{"compound": "cubic Mn2Rh6B", "space_group": "#225", "method": "r2SCAN", "Rh–B nearest-neighbor distance [Å]": 2.03, "Mn–Rh nearest-neighbor distance [Å]": 2.77}
{"compound": "cubic SrThF6", "space_group": "#225", "method": "r2SCAN", "avg. Bader charge (Sr) [e]": 1.76, "avg. Bader charge (Th) [e]": 3.02, "avg. Bader charge (F) [e]": -0.80}
{"compound": "hexagonal MoCrP2", "space_group": "#194", "method": "r2SCAN", "Cr NQCC (absolute value) [MHz]": 11.1, "highest ν_NQR(Cr) [MHz]": 5.67, "EFG tensor eigenvalue Vzz for P [×10²¹ V/m²]": -0.72, "electric field gradient asymmetry η at the phosphorus nucleus": 0.67}
{"compound": "monoclinic La3AuC", "space_group": "#12", "method": "r2SCAN", "lanthanum 5d occupation number per atom": 2.1, "lanthanum 4f occupation number per atom": 0.2, "occupied La 4f band centre relative to EF [eV]": -1.65, "gold 5d occupation number per atom": 9.6, "occupied Au 5d band centre relative to EF [eV]": -4.88, "carbon 2p occupation number per atom": 3.1}
{"compound": "C13H15NO4", "space_group": "P-1", "method": "r2SCAN", "r2SCAN band gap without spin-orbit coupling [eV]": 3.01}
{"compound": "trigonal RbKUBr6", "space_group": "#163", "method": "r2SCAN+U", "energy above the hull (EAH) [meV per atom]": 27, "crystal density [g/cm3]": 3.64}
{"compound": "Y4MnIn", "space_group": "C2/m", "method": "r2SCAN", "N_4d(EF) of Y in states/(eV·Y atom)": 0.73, "N_3d(EF) of Mn in states/(eV·Mn atom)": 0.54, "N_5s(EF) of In in states/(eV·In atom)": 0.019, "N_5p(EF) of In in states/(eV·In atom)": 0.37}
{"compound": "orthorhombic Li2ScO2F", "space_group": "#59", "method": "r2SCAN", "computed Eg [eV]": 5.0}
{"compound": "hexagonal V4ZnInC2", "space_group": "#187", "method": "r2SCAN", "EFG tensor eigenvalue Vzz for Zn [×10²¹ V/m²]": -7.09, "electric field gradient asymmetry η at the zinc nucleus": 0.00, "Zn NQCC (absolute value) [MHz]": 20.9, "highest ν_NQR(Zn) [MHz]": 6.28, "EFG tensor eigenvalue Vzz for In [×10²¹ V/m²]": -19.5, "electric field gradient asymmetry η at the indium nucleus": 0.00}
{"compound": "rhombohedral KTl(BH4)2", "space_group": "#166", "method": "r2SCAN", "electron effective mass m* [m0]": 0.87}
{"compound": "orthorhombic NbRuSi", "space_group": "#62", "method": "r2SCAN", "electronic DOS at the Fermi energy [per eV per atom]": 0.69}
{"compound": "cubic Li6MgH8", "space_group": "#225", "method": "r2SCAN", "⟨V_Bader⟩(Li) [Å3]": 3.5, "⟨V_Bader⟩(Mg) [Å3]": 5.3, "⟨V_Bader⟩(H) [Å3]": 13.6}